DFT results

Calculations on the (100) surface of SmRh2Ge2 (space group I4/mmm) (8.2 Å film) with DFT (PBEsol) yield a mean distance to the nearest neighbour of 2.550 Å, a distance between the film's outermost nuclei of 6.418 Å and a shortest distance between two atoms of 2.395 Å.
Calculations on NbWMo3 (110) (space group #107) (d_slab = 4.5 Å) with DFT (r2SCAN) yield a density of states within about 0.2 eV of the Fermi level of 1.031 states/eV per atom.
Calculations on a neutral vacant W site (VW) in W3Mo3Al2 (space group #155) (32-atom cell, μi = μi(pure element)) with DFT (r2SCAN) yield a formation energy of 3.56 eV.
With BEEF-vdW, we obtain for a neutral vacant Ba site (VBa) in BaCuSn (space group #187) (24-atom cell, μi = μi(pure element)) (remark: doubtful: it includes the strain energy of another functional's geometry) a formation energy of 3.06 eV.
Calculations on the (100) surface of CdZnS2 (space group P-4m2) (9.8 Å film) with hybrid DFT (HSE06) yield a computed smallest direct gap of 2.830 eV.
With TM, we obtain for CdHg3S2Te2 (space group #38) a volume of 30.0 Å³/atom.
Calculations on Ba on the Rb site (BaRb) in RbKPdBr4 (space group #47) (substituted fraction x = 1/8) with DFT (r2SCAN) yield a computed widest gap near the Fermi level of 1.425 eV and a computed gap between filled and empty levels of 0.000 eV.
Calculations on V4AgGaC2 (11-20) (space group #187) (d_slab = 5.8 Å) with MACE-MPA-0 (machine-learned potential) yield a surface energy of 2.44 J/m2.
With hybrid DFT (HSE06), we obtain for the (10-10) surface of ScMoO2 (space group R-3m) (8.7 Å film) (remark: doubtful) a work function of 4.10 eV.
With DFT (r2SCAN), we obtain for Sn on the Ge site (SnGe) in Si3C2Ge (space group #3) (substituted fraction x = 1/4) a lattice constant a of 4.742 Å, a lattice constant b of 4.816 Å, a lattice constant c of 7.533 Å, a mean distance from the doped site to its 4 nearest neighbours of 2.409 Å and a change in volume per atom of 2.047 %.
With r2SCAN+rVV10, we obtain for NaCoF3 (110) (space group #63) (d_slab = 11.4 Å) an electron affinity of 3.62 eV.
Calculations on Ru substituting for Ir in Ti2IrAl3 (space group P63/mmc) (1 in 6) with hybrid DFT (HSE06) yield a substitution energy of 1.04 eV.